Simulation summary

We ran r2SCAN+U on Mn2(HPO3)F2 (space group Pnma) and found that its modulus of rigidity (G) is 33.1 GPa, its elastic modulus is 84.9 GPa, its negative ratio of transverse to axial strain is 0.28, its D_calc is 3.53 g/cm^3, its hydrostatic bulk modulus is 62.6 GPa and its elastic anisotropy (universal index) is 0.35.

We ran r2SCAN+rVV10 on PdNF (space group P-1) and found that its modulus of rigidity (G) is 16.5 GPa, its elastic modulus is 44.6 GPa, its negative ratio of transverse to axial strain is 0.35, its D_calc is 5.68 g/cm^3, its hydrostatic bulk modulus is 34.4 GPa and its elastic anisotropy (universal index) is 10.

When Y4TeSe5 (space group C2/m, #12) is calculated with r2SCAN+rVV10, the modulus of rigidity (G) is 24.0 GPa, the elastic modulus is 60.4 GPa, the negative ratio of transverse to axial strain is 0.26, the D_calc is 4.88 g/cm^3, the hydrostatic bulk modulus is 37.2 GPa and the elastic anisotropy (universal index) is 1.6.

When SrZn2GaGe (space group I4mm) is calculated with DFT (r2SCAN), the modulus of rigidity (G) is 47.0 GPa, the elastic modulus is 113 GPa, the negative ratio of transverse to axial strain is 0.20, the D_calc is 5.98 g/cm^3, the hydrostatic bulk modulus is 63.1 GPa and the elastic anisotropy (universal index) is 0.10.

We ran DFT (r2SCAN) on Tl2Sr (space group P6_3/mmc, #194) and found that its modulus of rigidity (G) is 20.9 GPa, its elastic modulus is 52.0 GPa, its negative ratio of transverse to axial strain is 0.24, its D_calc is 8.72 g/cm^3, its hydrostatic bulk modulus is 32.7 GPa and its elastic anisotropy (universal index) is 0.52.

When ZnHg3Te4 (space group I-42m, #121) is calculated with r2SCAN+rVV10, the modulus of rigidity (G) is 15.5 GPa, the elastic modulus is 41.8 GPa, the negative ratio of transverse to axial strain is 0.35, the D_calc is 7.43 g/cm^3, the hydrostatic bulk modulus is 45.2 GPa and the elastic anisotropy (universal index) is 1.1.

When La2Zn5Al3 (space group P-4m2) is calculated with DFT (r2SCAN), the modulus of rigidity (G) is 44.0 GPa, the elastic modulus is 111 GPa, the negative ratio of transverse to axial strain is 0.26, the D_calc is 5.72 g/cm^3, the hydrostatic bulk modulus is 76.0 GPa and the elastic anisotropy (universal index) is 0.40.

When Zn4SrSi2 (space group Cmmm, #65) is calculated with DFT (r2SCAN), the modulus of rigidity (G) is 39.6 GPa, the elastic modulus is 101 GPa, the negative ratio of transverse to axial strain is 0.27, the D_calc is 5.44 g/cm^3, the hydrostatic bulk modulus is 73.2 GPa and the elastic anisotropy (universal index) is 0.47.

We ran DFT (r2SCAN) on Zr3TiAs2P2 (space group P3m1) and found that its modulus of rigidity (G) is 83.1 GPa, its elastic modulus is 207 GPa, its negative ratio of transverse to axial strain is 0.24, its D_calc is 5.93 g/cm^3, its hydrostatic bulk modulus is 134 GPa and its elastic anisotropy (universal index) is 0.56.

We ran DFT (r2SCAN) on Ru2TaZrSi2 (space group Pm, #6) and found that its modulus of rigidity (G) is 109 GPa, its elastic modulus is 282 GPa, its negative ratio of transverse to axial strain is 0.30, its D_calc is 9.66 g/cm^3, its hydrostatic bulk modulus is 230 GPa and its elastic anisotropy (universal index) is 0.38.

When BaRh3Ge2 (space group P6/mmm) is calculated with DFT (r2SCAN), the modulus of rigidity (G) is 71.1 GPa, the elastic modulus is 182 GPa, the negative ratio of transverse to axial strain is 0.28, the D_calc is 8.94 g/cm^3, the hydrostatic bulk modulus is 133 GPa and the elastic anisotropy (universal index) is 0.12.

When ScPd2Ga3 (space group P6/mmm) is calculated with DFT (r2SCAN), the modulus of rigidity (G) is 60.2 GPa, the elastic modulus is 156 GPa, the negative ratio of transverse to axial strain is 0.30, the D_calc is 7.85 g/cm^3, the hydrostatic bulk modulus is 128 GPa and the elastic anisotropy (universal index) is 0.14.